{"compound": "Sb2Se2Te", "space_group": "R3m", "system": "sheet, 3 layers", "method": "DFT (LDA)", "remark": "doubtful: the gap is so narrow that the bands may be crossed or inverted", "theoretical band gap [eV]": 0.1}
{"compound": "trigonal Bi₂Mg₂Ca", "space_group": "P3̄m1, #164", "system": "(0001) facet, thickness t = 22.8 Å", "method": "PET-OMat-S+D3(BJ) (machine-learned potential)", "surface energy per unit area [J/m2]": 0.7}
{"compound": "tetragonal Cd₂ZnF₂Br₄", "space_group": "I4/mmm, #139", "method": "DFT (LDA)", "ΔE_f [eV/atom]": -1.3}
{"compound": "monoclinic FePt", "space_group": "C2/m, #12", "system": "neutral V_Fe center, 32-site supercell, μ_Fe at the Fe-rich limit", "method": "DFT-PBE", "formation energy E_f [eV]": 1.4}
{"compound": "monoclinic Hg₃S₂Te", "space_group": "C2, #5", "system": "As_S center, 1/8 substitution", "method": "PET-OMAD-S+D3(BJ) (machine-learned potential)", "ΔE_sub [eV]": 1.1}
{"compound": "hexagonal Ni₂La₂I", "space_group": "P6̄m2, #187", "system": "(112̄0) facet, thickness t = 8.1 Å", "method": "MACE-MPA-0 (machine-learned potential)", "surface energy per unit area [J/m2]": 0.7}
{"compound": "rhombohedral LiGeSi", "space_group": "R3m, #160", "system": "(112̄0) facet, thickness t = 5.8 Å", "method": "r²SCAN+D3(BJ)-ATM", "remark": "doubtful: it includes the strain energy of another functional's geometry", "surface energy per unit area [J/m2]": 1.0}
{"compound": "AlSb", "system": "(110) facet, thickness t = 6.6 Å", "method": "DFT-PBE", "remark": "doubtful: the gap is so narrow that the bands may be crossed or inverted", "theoretical minimum direct band gap [eV]": 0.474, "expt.": "bulk AlSb (F-43m): smallest direct gap = 2.3 eV (300 K)"}